First-principles data

[r2SCAN+rVV10] single Ni atom on free-standing ML 1H-WSe2 with an in-plane Se divacancy, both vacancies in the top face at adjacent sites, adsorbed from above, 79-atom sheet supercell: HOMO energy relative to the vacuum level on the atom's side = -5.22 eV, E_LUMO vs. vacuum level on the side with the atom = -4.11 eV
[r2SCAN+rVV10] polar o-HfO2 with 6.25% of the cations replaced by Co and 3.12% of the O sites left vacant as compensation, no applied stress, one quasirandom Hf30Co2O62 supercell, lowest-energy route found for polarity inversion of 32 f.u., path unconstrained (remark: not checked against measurements): transition-state energy for polarization switching, relative to the initial polar state = 32.7 meV per formula unit
[DD-PBE0] interstitial F in amorphous In-Ga-Zn oxide (In:Ga:Zn = 1:3:6), at a site where it rests at charge -1 as a fluoride ion, with F bonded to In at 2.11 Å, Zn at 2.16 Å, Zn at 2.26 Å, Fermi level at the conduction band minimum, against ½F2 (remark: a learned potential made the glass; not checked against measurements; one site in one model): formation energy in charge state -1 = -3.80 eV
[transition-state theory on HSE06-D3(BJ)//r2SCAN+rVV10] amorphous Al2O3 with 7.2 OH per nm², trimethylaluminium adsorbed on a full inhibitor layer of aniline (bound by aniline + OH* → C6H6N* + H2O; 4.5 per nm²), less one molecule per cell,, 1.11 nm² cell (remark: not checked against measurements; one patch of a glass that a learned potential made; the slab has a lower form; with estimated vibrations): E_a(molecular desorption, 250 °C) in the Arrhenius rate law = 0.87 eV, log10 of the molecular desorption rate constant in s⁻¹ at 150 °C = 5.4, log10 of the molecular desorption rate constant in s⁻¹ at 250 °C = 7.5, log10 of the molecular desorption rate constant in s⁻¹ at 350 °C = 8.8
[ωB97M-V//ωB97X-D3(BJ)] gaseous WF4(NH2), name: amidotetrafluorotungsten (remark: not checked against measurements): vertical ionisation energy (VIE) = 9.06 eV, adiabatic ionization energy (AIE) = 8.60 eV, vertical first electron affinity = 1.00 eV, AEA = 1.57 eV, vertical detachment energy of the anion = 2.28 eV
[RPBE//r2SCAN+rVV10] crystalline CoO (Fm-3m), etch reaction CoO(s) + 2 Hacac(g) → Co(acac)2(g) + H2O(g) (remark: only r2SCAN+rVV10 has a lab check's verdict; another spin state is close in energy): overall reaction energy per atom removed = -0.55 eV
[rev-vdW-DF2] Rh 5-atom cluster on α-cristobalite SiO2(101) with 4.9 F per square nanometre, most stable structure located, not reacted with the substrate (remark: the same calculation in r2SCAN+rVV10 missed its lab check; an atom lies within the surface; rests on an intact structure that is metastable against reacting with the surface): E_b/n relative to isolated adatoms (positive = attractive) = 2.29 eV, energy to remove one atom from the cluster as an isolated adatom = 3.30 eV
[LAK on r2SCAN geometries] a-In-Zn-O (cation ratio In:Zn = 1:2), Zn atom (neighbours O at 1.91, 1.94 and 1.94 Å; nearest metal In at 2.99 Å; 2.21 Å from the defect) at an O vacancy (charge +1; the missing O was bonded to 2 In and 2 Zn; nearest metals In at 1.7 Å, Zn at 2.2 Å, Zn at 2.5 Å, In at 2.6 Å and Zn at 2.9 Å) (remark: not checked against measurements; a learned potential made the glass; it may ionize in a larger cell; the isotropic part lacks core polarization; this form is never the stable one in HSE06): isotropic ⁶⁷Zn hyperfine coupling constant = 45.2 MHz, principal ⁶⁷Zn hyperfine coupling constant of smallest magnitude = 36.1 MHz, ⁶⁷Zn hyperfine principal value (intermediate in magnitude) = 40.0 MHz, largest-magnitude ⁶⁷Zn A-tensor principal component = 59.5 MHz